Calculated properties

- 2H-WSe2 (P63/mmc), interstitial Ta: hybrid DFT (HSE06) (remark: a lower state may be missing; spin-orbit coupling matters here, and is left out; less sure for a partly filled d or f shell; a charge may not be stable; this method missed its lab check) (0/2-) charge transition level below the CBM 0.15 eV
- NaCl (Fm-3m), under uniaxial tension along [110], all other stress components relaxed: DFT (r2SCAN) strain perpendicular to both the pulling direction and [001] at 15% axial extension -3.8 %, strain perpendicular to both the pulling direction and [001] at 17.5% axial extension -4.1 %, strain perpendicular to both the pulling direction and [001] at 18.1% axial extension -4.1 %, strain perpendicular to both the pulling direction and [001] at 18.8% axial extension -4.1 %, strain perpendicular to both the pulling direction and [001] at 20% axial extension -4.1 %
- interstitial O near the interface of orthorhombic Hf0.5Zr0.5O2(100) on amorphous SiO2, 0.4 Å into the orthorhombic Hf0.5Zr0.5O2 from interface 1, bonded to 1 Hf + 2 O at charge +2, bonded to 1 Hf + 1 Si + 1 Zr at charge -2: DFT (r2SCAN) (remark: one site in one model; its depth differs with its charge; the same calculation in HSE06 missed its lab check) CTL (+2/+1) relative to the o-Hf0.5Zr0.5O2 VBM 0.55 eV
- Li/P co-doped rocksalt AlN with 12.5% Li and 12.5% P on the cation sites, zero pressure, one Al36Li6P6N48 SQS: DFT (r2SCAN) (remark: the same calculation in r2SCAN+rVV10 missed its lab check) energy relative to the wurtzite phase 245.2 meV per formula unit
- monoclinic ZrO2 (P21/c), Nb on Zr's site next to Si on Zr's site, charge 0, spin 1/2, about C1 symmetry: DD-PBE0 on HSE06 geometries N↑ − N↓ summed over all Nb atoms 0.74 electrons, N↑ − N↓ summed over all O atoms 0.20 electrons, N↑ − N↓ summed over all Si atoms 0.00 electrons, N↑ − N↓ summed over all Zr atoms 0.07 electrons
- gas-phase dissociative ionization e⁻ + BMe2Ph → BMe2⁺ + Ph + 2 e⁻: r2SCAN-D4//ωB97X-D3(BJ) (remark: not checked against measurements) 0 K thermochemical threshold energy 10.71 eV
- the reaction Ru(tmm)(CO)3* + O* → Ru(CO)3* + CH2C(CH2)CH2O* on Ru(10-15) precovered with 8.9 O per nm², 1.69 nm² cell, tmm: trimethylenemethane: optB88-vdW//rev-vdW-DF2 (remark: the same calculation in rev-vdW-DF2 missed its lab check on clean surfaces' barriers; the layer rearranges into a higher form than its reference, and a lower one may exist; an adsorbed state may be short-lived; the layer rearranges into a lower form than its reference; the layer has a lower arrangement that the search missed; the barrier may be far too high, as the path may not begin at the reactant's lowest pose; the search may have missed a lower arrangement of the layer; the barrier may be too low, as DFT didn't follow the whole path; DFT didn't follow the whole path) ΔE‡ from the separately adsorbed reactants 2.17 eV
- Li atom inserted into amorphous Ni60Nb40, relaxed from the largest voids, site-averaged: DFT (r2SCAN) (remark: not checked against measurements; a learned potential made the glass) heat of solution relative to bulk Li 0.98 eV
- alpha-Ga2O3, silicon at an interstitial site (Si_{i}), defects of charge +4 at 1 × 10²⁰ cm⁻³, no scattering by free electrons or holes: HSE06 (partly with r2SCAN force constants) + T-matrix and Boltzmann transport (remark: the same calculation in r2SCAN missed its lab check on dopants that give free carriers; the defect's scattering is probably a little low) average rate of phonon scattering by defects at 1.5 THz 16 ns⁻¹, average rate of phonon scattering by defects at 2 THz 54 ns⁻¹, average rate of phonon scattering by defects at 3 THz 330 ns⁻¹, average rate of phonon scattering by defects at 4 THz 200 ns⁻¹, average rate of phonon scattering by defects at 6 THz 200 ns⁻¹, average rate of phonon scattering by defects at 8 THz 260 ns⁻¹
- gas-phase dissociative electron attachment e⁻ + GaCl2(NMe3) → GaCl(NMe3)⁻ + Cl: CCSD(T)//ωB97X-D3(BJ) (remark: not checked against measurements) 0 K thermochemical threshold energy 2.79 eV
- As on Ga's site near the interface of Al2O3 on cation-terminated In0.5Ga0.5As(001), 0.6 Å into the In0.5Ga0.5As from interface 1, the upper cation-terminated (001) face of In0.5Ga0.5As against Al2O3, at a site bonded to 2 As + 2 O: hybrid DFT (HSE06) (remark: one site in one model; one charge is only metastable; not converged with the cell's size; this method missed its lab check; includes rebonding) vertical transition level relative to the valence band maximum of In0.5Ga0.5As, q = -1 → 0 0.63 eV, E(q = 0, geometry of q = -1) − E(q = 0, relaxed geometry) 1.01 eV, ΔQ (0/-1) 15.9 amu^½ Å
- amorphous In-Ga-Zn-O (In:Ga:Zn = 2:1:3), Zn atom (bonded to 4 O; 2.87 Å from the defect) at an O vacancy holding two H (charge +2; as one H on metal and a hydroxyl; the missing O was bonded to 4 In; nearest metals In at 2.2 Å, In at 2.2 Å, In at 2.5 Å, Zn at 3.0 Å and In at 3.1 Å): DFT (r2SCAN) (remark: such values missed their lab check; a learned potential made the glass; includes a lasting rearrangement of the glass; the sign means little, as η is near 1) nuclear quadrupole coupling constant C_Q of ⁶⁷Zn -22.3 MHz, ηQ 0.99